rev-vdW-DF2 predicts that Ni11Ge2Se4 (space group P4mm) (+2.4% biaxial strain in the (001) plane) has a lattice parameter a of 3.688 Å, a c lattice constant of 17.70 Å, a theoretical density of 7.633 g/cc, a mean nearest-neighbor separation of 2.390 Å, a shortest Ni–neighbor distance in the first coordination shell of 2.287 Å and a first-shell Ni bond distance (max.) of 2.619 Å.
PBE predicts that WTi2VSi4 (space group Pmm2) (-1.5% biaxial strain parallel to (001)) has a lattice parameter a of 3.077 Å, a lattice parameter b of 7.771 Å, a c lattice constant of 4.788 Å, a theoretical density of 6.423 g/cc, a mean nearest-neighbor separation of 2.548 Å and a shortest Si–neighbor distance in the first coordination shell of 2.506 Å.
PBEsol gives auricupride (AuCu3) a lattice parameter a of 3.713 Å, a theoretical density of 12.57 g/cc, a mean nearest-neighbor separation of 2.626 Å, a shortest Au–neighbor distance in the first coordination shell of 2.626 Å and a first-shell Au bond distance (max.) of 2.626 Å. In the lab, AuCu3 (Pm-3m) shows a = 3.76 Å (Cu3Au type (L1_2)).
PBE predicts that Al2Rh (space group P4/mmm) has a lattice parameter a of 4.265 Å, a c lattice constant of 2.803 Å, a theoretical density of 5.109 g/cc, a mean nearest-neighbor separation of 2.552 Å, a shortest Al–neighbor distance in the first coordination shell of 2.552 Å and a first-shell Al bond distance (max.) of 3.016 Å.
PBE+D3(BJ) predicts that VMoSSeTe2 (space group P3m1) (at a pressure of 0.5 GPa) has a lattice parameter a of 3.356 Å, a c lattice constant of 25.44 Å, a theoretical density of 6.868 g/cc, a mean nearest-neighbor separation of 2.524 Å, a shortest Mo–neighbor distance in the first coordination shell of 2.422 Å and a first-shell Mo bond distance (max.) of 2.717 Å.
r2SCAN gives TaNb3V2N6 (space group P3m1) (-0.75% biaxial strain in the (0001) plane) a lattice parameter a of 2.870 Å, a c lattice constant of 16.85 Å, a theoretical density of 8.923 g/cc, a mean nearest-neighbor separation of 2.162 Å, a shortest Ta–neighbor distance in the first coordination shell of 2.199 Å and a first-shell Ta bond distance (max.) of 2.200 Å.
PBE gives Ti3SnS8 (space group P-4m2) (at a pressure of 5 GPa) a lattice parameter a of 4.197 Å, a c lattice constant of 12.49 Å, a theoretical density of 3.916 g/cc, a mean nearest-neighbor separation of 2.412 Å, a shortest S–neighbor distance in the first coordination shell of 2.359 Å and a first-shell S bond distance (max.) of 2.512 Å.
r2SCAN gives Pb2SeTe (space group Pm) a lattice parameter a of 7.787 Å, a lattice parameter b of 4.494 Å, a c lattice constant of 11.08 Å, a theoretical density of 7.977 g/cc, a mean nearest-neighbor separation of 3.095 Å and a lattice parameter β (conventional cell) of 90.04 °.
PBEsol gives Sn2Si2CGe3 (space group Amm2) (+1% [010] uniaxial strain) a lattice parameter a of 3.930 Å, a lattice parameter b of 7.823 Å, a c lattice constant of 11.11 Å, a theoretical density of 5.090 g/cc, a mean nearest-neighbor separation of 2.261 Å and a shortest Sn–neighbor distance in the first coordination shell of 2.365 Å.
PBE gives VCrSe2 (space group C2/m) a lattice parameter a of 6.237 Å, a lattice parameter b of 3.866 Å, a c lattice constant of 6.005 Å, a theoretical density of 5.987 g/cc, a mean nearest-neighbor separation of 2.576 Å and a lattice parameter β (conventional cell) of 91.77 °.
PBEsol predicts that MgZnSe2 (space group P3m1) (-1.6% biaxial strain in the (0001) plane) has a lattice parameter a of 4.016 Å, a c lattice constant of 6.789 Å, a theoretical density of 4.337 g/cc, a mean nearest-neighbor separation of 2.459 Å, a shortest Mg–neighbor distance in the first coordination shell of 2.512 Å and a first-shell Mg bond distance (max.) of 2.576 Å.
PBEsol gives purple plague (AuAl2) a lattice parameter a of 6.000 Å, a theoretical density of 7.715 g/cc, a mean nearest-neighbor separation of 2.598 Å, a shortest Au–neighbor distance in the first coordination shell of 2.598 Å and a first-shell Au bond distance (max.) of 2.598 Å. Measurements on AuAl2 (Fm-3m) find a = 6 Å (face-centred cubic) and a density of 7.71 g/cm³ (fcc, X-ray density from lattice constant).
PBE predicts that rhodium metal has a lattice parameter a of 3.829 Å, a theoretical density of 12.18 g/cc and a mean nearest-neighbor separation of 2.708 Å. Experimentally, it has a = 3.82 Å (fcc) and a density of 12.44 g/cm³ (at STP).
LDA predicts that Nb2WMo (space group P2/m) (-2.4% biaxial strain parallel to (100)) has a lattice parameter a of 2.840 Å, a lattice parameter b of 4.372 Å, a c lattice constant of 5.139 Å, a theoretical density of 12.30 g/cc, a mean nearest-neighbor separation of 2.691 Å and a shortest W–neighbor distance in the first coordination shell of 2.697 Å.
r²SCAN+D3(BJ) gives nevskite (bismuth monoselenide) (space group P-3m1) (+1% biaxial strain parallel to (0001)) a lattice parameter a of 4.256 Å, a c lattice constant of 23.08 Å, a theoretical density of 7.924 g/cc, a mean nearest-neighbor separation of 2.932 Å, a shortest Se–neighbor distance in the first coordination shell of 2.868 Å and a first-shell Se bond distance (max.) of 3.105 Å. Measurements on unstrained BiSe (P-3m1) find a = 5.99 Å (298 K). Measurements on unstrained BiSe (hexagonal, P-3m1) find a density of 8.4 g/cm³.
r2SCAN gives SnSiO4 (space group P2_1/c) (+1.2% biaxial strain parallel to (001)) a lattice parameter a of 5.332 Å, a lattice parameter b of 4.592 Å, a c lattice constant of 5.266 Å, a theoretical density of 5.863 g/cc, a mean nearest-neighbor separation of 1.820 Å and a shortest O–neighbor distance in the first coordination shell of 1.747 Å.